Computed values

Task: estimate the r2SCAN+rVV10 result for ReF5 (space group C2/c).
Answer: 5d orbital population per Re atom (occupied states) 4.0, centre of gravity of the occupied Re 5d states with respect to the top of the valence band -4.80 eV, 2p orbital population per F atom (occupied states) 5.4 and centre of gravity of the occupied F 2p states with respect to the top of the valence band -5.05 eV

Task: estimate the r2SCAN+rVV10 result for monoclinic RbKAsH (space group Cm, #8).
Answer: 4p orbital population per As atom (occupied states) 4.4, centre of gravity of the occupied As 4p states with respect to the top of the valence band -0.83 eV, 1s orbital population per H atom (occupied states) 1.1 and centre of gravity of the occupied H 1s states with respect to the top of the valence band -5.91 eV

Task: estimate the r2SCAN result for tetragonal Ni9Sn2Ge (space group P4/mmm, #123).
Answer: 3d orbital population per Ni atom (occupied states) 8.9, normalized first moment of the occupied Ni 3d projected density of states about EF -1.85 eV, 5s orbital population per Sn atom (occupied states) 1.5, normalized first moment of the occupied Sn 5s projected density of states about EF -8.57 eV, 5p orbital population per Sn atom (occupied states) 2.9 and normalized first moment of the occupied Sn 5p projected density of states about EF -4.62 eV

Task: estimate the r2SCAN result for triclinic Au13In2 (space group P-1, #2).
Answer: 5d orbital population per Au atom (occupied states) 9.7, normalized first moment of the occupied Au 5d projected density of states about EF -4.34 eV, 5s orbital population per In atom (occupied states) 1.4, normalized first moment of the occupied In 5s projected density of states about EF -6.05 eV, 5p orbital population per In atom (occupied states) 2.4 and normalized first moment of the occupied In 5p projected density of states about EF -4.08 eV